{"compound": "orthorhombic CaCuO2 (calcium copper oxide)", "space_group": "Cmmm, No. 65", "method": "vdW-DF-cx", "density of states within about 0.2 eV of the Fermi level [states/eV per atom]": 0.266}
{"compound": "tetragonal V5Se4 (vanadium selenide)", "space_group": "I4/m, No. 87", "system": "biaxial ε_∥ = +0.75%, (001) plane", "method": "DFT-PBEsol", "remark": "doubtful: the average over energy may be far from the value at the Fermi level itself, and can even change the other way", "density of states within about 0.2 eV of the Fermi level [states/eV per atom]": 0.697}